Simulation summary

Formula & Space group & Case & Theory & Remark & Result \\
\hline
Co6PdFe & Pmm2, #25 & - & PET-OMat-S (machine-learned potential) & - & Voigt–Reuss–Hill shear modulus 89.05 GPa; aggregate Young's modulus Y (VRH) 224.7 GPa; νH 0.262; speed of sound (longitudinal, polycrystalline) 5.422 km s⁻¹; polycrystalline transverse sound velocity 3.080 km s⁻¹; θD from elastic constants 452.9 K \\
Zr4N4AtI3 & P-1, #2 & - & PET-MAD-S 1.6+D3(BJ) (machine-learned potential) & - & Voigt–Reuss–Hill shear modulus 26.65 GPa; aggregate Young's modulus Y (VRH) 65.26 GPa; largest normal-mode wavenumber at the simulation cell's Brillouin-zone center 712.2 1/cm; ΔE relative to the Fmm2 configuration -0.966 meV per atom; νH 0.224 \\
Mn4ZnGaN2 & P-6m2 & - & PET-OMat-S (machine-learned potential) & - & Voigt–Reuss–Hill shear modulus 77.50 GPa; aggregate Young's modulus Y (VRH) 199.4 GPa; elastic constant C11 260.4 GPa; elastic constant C12 104.8 GPa; elastic constant C13 109.5 GPa; elastic constant C33 234.3 GPa \\
Sc6Bi2SbS3 & C2/m, #12 & - & PET-OMat-S (machine-learned potential) & - & Voigt–Reuss–Hill shear modulus 39.20 GPa; aggregate Young's modulus Y (VRH) 100.1 GPa; νH 0.277; speed of sound (longitudinal, polycrystalline) 4.712 km s⁻¹; polycrystalline transverse sound velocity 2.617 km s⁻¹; θD from elastic constants 310.2 K \\
Zr4SiN5 & R-3m, #166 & - & PET-OMat-S (machine-learned potential) & - & Voigt–Reuss–Hill shear modulus 125.4 GPa; aggregate Young's modulus Y (VRH) 318.0 GPa; elastic constant C11 362.4 GPa; elastic constant C12 163.3 GPa; elastic constant C13 146.9 GPa; elastic constant C33 415.0 GPa \\
Zr2Sn2S7Se & Cm, #8 & - & MACE-MPA-0 (machine-learned potential) & - & Voigt–Reuss–Hill shear modulus 20.78 GPa; aggregate Young's modulus Y (VRH) 52.39 GPa; νH 0.261; speed of sound (longitudinal, polycrystalline) 3.975 km s⁻¹; polycrystalline transverse sound velocity 2.262 km s⁻¹; θD from elastic constants 257.3 K \\
Ba2ZrO4 & I4/mmm, #139 & keeping the Ba2AlO4 lattice & PET-OMAD-S (machine-learned potential) & - & Voigt–Reuss–Hill shear modulus 61.96 GPa; aggregate Young's modulus Y (VRH) 169.3 GPa; elastic constant C11 431.6 GPa; elastic constant C12 123.1 GPa; elastic constant C13 127.2 GPa; elastic constant C33 306.6 GPa \\
C14H4Br6N4 & P-1, #2 & - & r²SCAN+D3(BJ) & - & Voigt–Reuss–Hill shear modulus 6.77 GPa; aggregate Young's modulus Y (VRH) 17.26 GPa; νH 0.275 \\
Pt2PdFe3 & P3m1, #156 & - & SevenNet-l3i5 (machine-learned potential) & - & Voigt–Reuss–Hill shear modulus 43.66 GPa; aggregate Young's modulus Y (VRH) 117.5 GPa; elastic constant C11 239.4 GPa; elastic constant C12 87.20 GPa; elastic constant C13 65.50 GPa; elastic constant C33 231.9 GPa \\
Sc2Ga3 & Immm, #71 & - & PET-MAD-S 1.6 (machine-learned potential) & - & Voigt–Reuss–Hill shear modulus 41.05 GPa; aggregate Young's modulus Y (VRH) 105.9 GPa; νH 0.290; speed of sound (longitudinal, polycrystalline) 5.104 km s⁻¹; polycrystalline transverse sound velocity 2.776 km s⁻¹; θD from elastic constants 347.7 K \\
Hg8SeTe7 & Pmm2, #25 & - & DFT-PBEsol & - & Voigt–Reuss–Hill shear modulus 13.87 GPa; aggregate Young's modulus Y (VRH) 37.57 GPa; νH 0.354; speed of sound (longitudinal, polycrystalline) 2.785 km s⁻¹; polycrystalline transverse sound velocity 1.324 km s⁻¹; θD from elastic constants 137.1 K \\
NiGaSe2 & P-4m2, #115 & - & PET-OMat-S (machine-learned potential) & - & Voigt–Reuss–Hill shear modulus 20.23 GPa; aggregate Young's modulus Y (VRH) 54.72 GPa; elastic constant C11 88.30 GPa; elastic constant C12 39.21 GPa; elastic constant C13 55.05 GPa; elastic constant C33 82.71 GPa \\
Na2TiF6 & P-31m, #162 & keeping the Na2ZrF6 lattice & PET-MAD-S 1.6 (machine-learned potential) & - & Voigt–Reuss–Hill shear modulus 19.09 GPa; aggregate Young's modulus Y (VRH) 47.32 GPa; elastic constant C11 48.90 GPa; elastic constant C12 16.15 GPa; elastic constant C13 20.00 GPa; elastic constant C33 66.12 GPa \\
InAl4N4As & I-4 & - & PET-OMAD-S+D3(BJ) (machine-learned potential) & - & Voigt–Reuss–Hill shear modulus 71.35 GPa; aggregate Young's modulus Y (VRH) 185.4 GPa; elastic constant C11 221.7 GPa; elastic constant C12 106.8 GPa; elastic constant C13 126.8 GPa; elastic constant C33 226.7 GPa \\
SnCdS2 & P-3m1, #164 & keeping the SnHgS2 lattice & PET-OMat-S (machine-learned potential) & doubtful: it relaxed to a cell whose proportions differ from the given one's by over 8% & Voigt–Reuss–Hill shear modulus 6.81 GPa; aggregate Young's modulus Y (VRH) 17.32 GPa; elastic constant C11 63.57 GPa; elastic constant C12 19.37 GPa; elastic constant C13 0.99 GPa; elastic constant C33 6.30 GPa \\
BaN6 & P21/m, #11 & - & PET-OMat-S (machine-learned potential) & - & Voigt–Reuss–Hill shear modulus 11.92 GPa; aggregate Young's modulus Y (VRH) 31.95 GPa; νH 0.340; speed of sound (longitudinal, polycrystalline) 3.986 km s⁻¹; polycrystalline transverse sound velocity 1.962 km s⁻¹; θD from elastic constants 255.3 K \\
NbCuAl & Imma, #74 & - & DFT (r2SCAN) & - & Voigt–Reuss–Hill shear modulus 106.8 GPa; aggregate Young's modulus Y (VRH) 265.0 GPa; νH 0.240; speed of sound (longitudinal, polycrystalline) 6.682 km s⁻¹; polycrystalline transverse sound velocity 3.906 km s⁻¹; θD from elastic constants 528.8 K \\
HgMn6Se7 & I-4m2, #119 & - & MACE-MPA-0 (machine-learned potential) & - & Voigt–Reuss–Hill shear modulus 12.77 GPa; aggregate Young's modulus Y (VRH) 34.65 GPa; elastic constant C11 61.54 GPa; elastic constant C12 25.32 GPa; elastic constant C13 34.58 GPa; elastic constant C33 50.29 GPa \\
GeMg4O5 & I4/mmm, #139 & - & MACE-MPA-0 (machine-learned potential) & - & Voigt–Reuss–Hill shear modulus 59.96 GPa; aggregate Young's modulus Y (VRH) 155.6 GPa; elastic constant C11 235.6 GPa; elastic constant C12 69.20 GPa; elastic constant C13 90.68 GPa; elastic constant C33 184.7 GPa \\
CdZn2SeTe2 & P3m1, #156 & - & PET-OMAD-S (machine-learned potential) & - & Voigt–Reuss–Hill shear modulus 19.46 GPa; aggregate Young's modulus Y (VRH) 51.38 GPa; elastic constant C11 74.52 GPa; elastic constant C12 33.03 GPa; elastic constant C13 30.97 GPa; elastic constant C33 90.21 GPa \\
Zn8SeTe7 & Pmm2, #25 & - & PET-OMat-S+D3(BJ) (machine-learned potential) & - & Voigt–Reuss–Hill shear modulus 20.51 GPa; aggregate Young's modulus Y (VRH) 54.14 GPa; νH 0.320; speed of sound (longitudinal, polycrystalline) 3.702 km s⁻¹; polycrystalline transverse sound velocity 1.906 km s⁻¹; θD from elastic constants 210.6 K \\
ZnWS4 & P2/c, #13 & - & DFT-PBEsol & - & Voigt–Reuss–Hill shear modulus 16.61 GPa; aggregate Young's modulus Y (VRH) 41.43 GPa; νH 0.247; speed of sound (longitudinal, polycrystalline) 3.106 km s⁻¹; polycrystalline transverse sound velocity 1.801 km s⁻¹; θD from elastic constants 217.8 K \\
Cs4MgCdPb2 & C2/m & - & DFT-PBEsol & - & Voigt–Reuss–Hill shear modulus 4.86 GPa; aggregate Young's modulus Y (VRH) 12.70 GPa; νH 0.307; speed of sound (longitudinal, polycrystalline) 1.886 km s⁻¹; polycrystalline transverse sound velocity 0.996 km s⁻¹ \\
Ca2Au3P & R-3m, #166 & - & PET-OMat-S (machine-learned potential) & - & Voigt–Reuss–Hill shear modulus 17.12 GPa; aggregate Young's modulus Y (VRH) 47.98 GPa; elastic constant C11 110.8 GPa; elastic constant C12 74.43 GPa; elastic constant C13 58.94 GPa; elastic constant C33 120.7 GPa \\